First-principles data

Formula	Space group	System	Theory	Result
Nb4TiC4	I4/m, no. 87	-	DFT-PBEsol	density of states within about 0.4 eV of the Fermi level 0.433 states/eV per atom
Ti3W	Cmcm	neutral W-on-Ti antisite (14-fold site), 32-atom cell	DFT-r2SCAN	density of states within about 0.4 eV of the Fermi level 1.379 states/eV per atom
Ni4PdPt2	R3m, no. 160	-	DFT-PBEsol	density of states within about 0.4 eV of the Fermi level 1.482 states/eV per atom; spin polarisation near the Fermi level -54.53 %; largest spin moment on one atom 0.832 μB
ScRu2P2	I4/mmm	neutral Ru vacancy, 25-atom cell	DFT-r2SCAN	density of states within about 0.4 eV of the Fermi level 0.400 states/eV per atom
L12 Pt3Mn	-	iridium at the platinum position, 16.7% Ir substitution	OFR2	density of states within about 0.4 eV of the Fermi level 0.834 states/eV per atom; spin polarisation near the Fermi level 35.07 %; net spin moment of the cell 7.984 μB; largest spin moment on one atom 3.732 μB
Zn5AuCa6	C2/m, no. 12	-	WC	density of states within about 0.4 eV of the Fermi level 0.663 states/eV per atom
Al8Ni4CoMn3	I4/mmm, no. 139	-	rVV10	density of states within about 0.4 eV of the Fermi level 0.567 states/eV per atom; spin polarisation near the Fermi level -21.17 %; shear modulus (Hill average) 70.56 GPa; Young's modulus (Hill average) 183.1 GPa; highest zone-centre vibration of the computed cell 387.5 cm⁻¹; largest spin moment on one atom 1.798 μB
IrO2	Pa-3	H substituting for O, 6.25% H	vdW-DF2	density of states within about 0.4 eV of the Fermi level 0.596 states/eV per atom